DFT results

crystal, symmetry, theory, remark, result
Ag6PdF12, R-3, r2SCAN, "may be too low, without LO-TO splitting", frequency of the highest phonon mode 539 cm-1
MoO2Te, P-1, r2SCAN+U, "may be too low, without LO-TO splitting", frequency of the highest phonon mode 524 cm-1
Ba3Y2ReO9, P-3m1, r2SCAN, "has imaginary modes; may be too low, without LO-TO splitting", frequency of the highest phonon mode 809 cm-1
Mg5VO6, C2/m, r2SCAN+U, -, frequency of the highest phonon mode 685 cm-1; highest zone-centre LO frequency 685 cm-1; average phonon frequency 390 cm-1; Debye temperature from the mean lattice vibrational frequency 749 K; largest phonon DOS gap 0 cm-1; phonon zero-point energy E_ZP 72.6 meV/atom